Calculated properties

## low-cristobalite SiO2 (101) facet terminated by single silanols at 4.9/nm², Ga atom (in C6H19GaHfN3O2; bonded to 2 O, and to 2 O of the surface) of the adsorbed product of the step Ga-O-H* + Hf(NMe2)4 → Ga-O-Hf(NMe2)3* + HNMe2 (earlier: GaMe3 binds at O-H and loses Me as CH4, then H2O replaces the grafted group's Me with OH, releasing CH4 (twice)), adsorption density 0.61 nm⁻²
r²SCAN+rVV10 results
remark: the product may have lower forms
smallest bonded Ga–O distance: 1.77 Å
Ga-O bond length (max): 1.80 Å
d_min(Ga_ads–O_surf): 1.80 Å
longest adsorbate–surface Ga–O bond: 2.03 Å
vertical position with respect to the top non-H surface atom prior to adsorption: 0.8 Å

## fluorinated β-Ga2O3(010), with 2.9 terminal F and 8.7 bridging F per nm², surface Ga atom (bonded to 5 O and F; 2.9 Å below the surface's top heavy atom; one of 4 alike)
r²SCAN+rVV10 results
remark: the surface is metastable, as it has a lower form
smallest bonded Ga–O distance: 1.90 Å
Ga-O bond length (max): 2.08 Å
Ga-F bond distance: 2.01 Å

## amorphous InGaZnO4 with 6.9 OH per nm², surface Ga atom (bonded to 5 O; 4.4 Å below the adsorbate-free surface's top heavy atom) beside intact adsorbed AlMe2Cl, coverage 0.86 per nm²
r²SCAN+rVV10 results
remark: one small patch, and a learned potential made the glass; the surface is metastable, as it has a lower form; a bond of the surface opens
smallest bonded Ga–O distance: 1.86 Å
Ga-O bond length (max): 2.05 Å